DFT results

When cubic InAs (100) on top of cubic AlSb (100), lattice match 2 is calculated with r2SCAN+rVV10 with dielectric-dependent hybrid r2SCAN band edges (remark: this method missed its lab check), the conduction band offset E_c(film) − E_c(substrate) is -1.50 eV. In experiments on the interface of AlSb with InAs, the conduction band offset is 1.35 eV (in size).
We ran r2SCAN with HSE06 band edges on NbCr₂/Ga₂AsP (110) (remark: this method failed its lab check) and found that its Schottky barrier Φ_n is 0.68 eV and its Schottky barrier Φ_p is 1.13 eV.
We ran a dielectric-dependent hybrid + spin-orbit coupling on the SrZr₀.₅Ti₀.₅O₃/SrSn₀.₂₅Ti₀.₇₅O₃ heterojunction, (001) orientation, at the in-plane lattice constant of SrTiO₃ (remark: this method failed a lab check: barrier for electrons) and found that its conduction band offset E_c(second layer) − E_c(first layer) is -0.720 eV.
We ran r2SCAN+rVV10 with HSE06 band edges on quartz-type GeO₂ (0001) covered by Sr (111) and found that its Schottky barrier Φ_n is 0.16 eV.
We ran r2SCAN on crystalline VN on amorphous HfO2 with 2 O/nm² between them (remark: a learned potential made the glass) and found that its electrode work function (WF) after interface cleavage is 4.785 eV and its work per unit area to separate the interface without relaxation is 2.576 J m⁻².
We ran r2SCAN+rVV10 with HSE06 band edges on a film of cubic Ir (110) on monoclinic Ga₂Se₃ (010) (remark: this method failed a lab check: a barrier's change between two metals on one substrate) and found that its Schottky barrier Φ_n is 1.05 eV and its Schottky barrier Φ_p is 1.00 eV.
When the β-Mn-type Mo₃Al₂C (100)/cubic RuGe (100) interface is calculated with r2SCAN+rVV10, the minimum interfacial distance is 1.97 Å and the interface dipole Δ is -0.35 eV.
When tetragonal Zn₃P₂ (101) on top of β-YSF (0001) is calculated with r2SCAN+rVV10 with HSE06 band edges, the valence band offset E_v(film) − E_v(substrate) is 2.13 eV and the conduction band offset E_c(film) − E_c(substrate) is -0.24 eV.
We ran r2SCAN+rVV10 on the tetragonal AlInAs₂ (100) [zincblende (110)]/hexagonal SrCuAs (101̄2) interface and found that its ideal work of separation (W_sep) is 1.29 J m⁻², its minimum interfacial distance is 2.44 Å and its interface dipole Δ is 1.37 eV.
When a crystalline Ta₃ZrC₄ electrode on a-ZrO₂, interfacial oxygen 2 nm⁻² is calculated with r2SCAN (remark: a learned potential made the glass), the electrode work function (WF) after interface cleavage is 5.366 eV and the work per unit area to separate the interface without relaxation is 4.169 J m⁻².
When a-Ca₀.₇La₀.₃O₁.₁₅/GaN is calculated with dielectric-dependent PBE0 (remark: a learned potential made the glass), the calculated band-gap energy of the gate insulator is 4.744 eV.
When TiPdGe on H-terminated diamond(111) is calculated with r2SCAN with HSE06 band edges (remark: this method failed its lab check), the Schottky barrier Φ_n is 4.77 eV and the Schottky barrier Φ_p is 0.53 eV.
When interfacial antimony impurity on silicon lattice sites, Ti₅Si₃(101̄1) on Si(001) (1.69×10¹⁴ per cm²) is calculated with HSE06 (remark: the contact is strongly strained; an idealized interface; the same calculation in r2SCAN failed its lab check), the energy change on moving the impurity from bulk silicon to the interface is -0.71 eV, the interface segregation energy with respect to a bulk-like site in Ti₅Si₃ is -0.48 eV and the energy to move the dopant from the silicon interior to the Ti₅Si₃ interior is -0.23 eV.
We ran r2SCAN+rVV10 with HSE06 band edges on a film of hexagonal PtSb (101̄1) on monoclinic HfSe₃ (001) (remark: this method failed a lab check: a barrier's change between two metals on one substrate) and found that its Schottky barrier Φ_n is 0.38 eV and its Schottky barrier Φ_p is 0.44 eV.
When monoclinic V₂O₅ (001) on top of monoclinic BaBiO₃ (201̄) is calculated with r2SCAN+rVV10 with HSE06 band edges, the valence band offset E_v(film) − E_v(substrate) is -2.05 eV and the conduction band offset E_c(film) − E_c(substrate) is 0.19 eV.
We ran HSE06 on interfacial gallium impurity on silicon lattice sites, WSi₂(110) on Si(001) (1.12×10¹⁴ per cm²) (remark: an idealized interface; the same calculation in r2SCAN failed its lab check) and found that its n-type Schottky barrier height is 0.76 eV and its hole Schottky barrier height is 0.39 eV.